{"compound": "GeSiN2O", "space_group": "Cc", "method": "DFT (LDA)", "volume [Å³/atom]": 12.7}
{"compound": "Cs₂ClBr", "space_group": "R3̄m, rhombohedral", "method": "DFT-PBEsol", "volume [Å³/atom]": 43.8}
{"compound": "Pb₄C₃Ge", "space_group": "Amm2, orthorhombic", "system": "+1% uniaxial strain along [001]", "method": "DFT-PBEsol", "volume [Å³/atom]": 21.6}
{"compound": "TiSiC₂", "space_group": "P6₃mc, hexagonal", "method": "DFT-PBEsol", "volume [Å³/atom]": 11.6}